crystal	symmetry	case	theory	remark	result	lab value
Mg2SiGeO6	Amm2, #38	(2+2) SL	PBEsol	doubtful	hole mass (harmonic mean over directions) 2.212 m_e	-
Ca4Pt4AlCd	Pmmm, #47	(1+1) SL	PET-OMAD-S (machine-learned potential)	-	volume 21 Å³/atom	-
SrSbO2Br	P21/m, #11	-	HSE06	-	mean distance from Br to its 3 nearest neighbours 3.149 Å	-
ordered InSb0.5As0.5	P4/mmm, #123	(1+1) SL	PBEsol	-	bulk modulus 62 GPa	-
NaLiTiCrSe4	P2/m, #10	(1+1) SL	PBEsol+DMFT	-	largest lasting moment of a d shell in the paramagnet 3.404 μB; largest instantaneous moment of a d shell 3.596 μB	-
MoPt2Pd2	C2/m, #12	-	EAM (force field)	-	shear modulus (Hill average) 46.19 GPa; Young's modulus (Hill average) 129.3 GPa; highest zone-centre vibration of the computed cell 201.6 cm⁻¹; Poisson's ratio (Hill average) 0.400; longitudinal speed of sound in a polycrystal 4.251 km/s; transverse speed of sound in a polycrystal 1.737 km/s	-
ZnAs2	I4122	-	PET-MAD-S 1.6+D3(BJ) (machine-learned potential)	-	elastic constant C44 40.71 GPa; Poisson's ratio (Hill average) 0.245	-
MgAlGaSe4	P222	1 + 1 superlattice	HSE06	-	density 4.091 g/cm³; mean distance to the nearest neighbour 2.433 Å; lattice constant a 5.457 Å; lattice constant b 5.477 Å; lattice constant c 5.933 Å; mean distance from Al to its 4 nearest neighbours 2.407 Å	-
TaRu	P4/nmm	-	PBEsol	-	density of states within about 0.4 eV of the Fermi level 0.878 states/eV per atom	-
SrRhO	P42/mmc	-	PBEsol	-	density of states within about 0.4 eV of the Fermi level 0.645 states/eV per atom	-
CsKCAs2	C2/m, #12	(2+2) SL	AM05	-	hole mass (harmonic mean over directions) 1.095 m_e	-
InGa3N2As2	P-4m2, #115	-	PBEsol	-	volume 17 Å³/atom	-
BaSrOTe	P4/nmm	1 + 1 superlattice	SCAN	-	mean electron mass 0.36 m_e	-
W2BC2	Imm2, #44	-	PBEsol	-	theoretical band gap 0.0 eV	-
Ta2Si	I4/mcm, #140	-	r²SCAN	-	lattice constant a 6.172 Å; lattice constant c 5.044 Å; density 13.48 g/cm³; mean distance to the nearest neighbour 2.595 Å; mean distance from Ta to its 15 nearest neighbours 3.016 Å	a = 6.157 Å (tetragonal), density = 13.5 g/cm³ (C16)
V3Cr3Au2	R-3	2 + 2 superlattice	PBEsol	-	density of states within about 0.4 eV of the Fermi level 1.314 states/eV per atom	-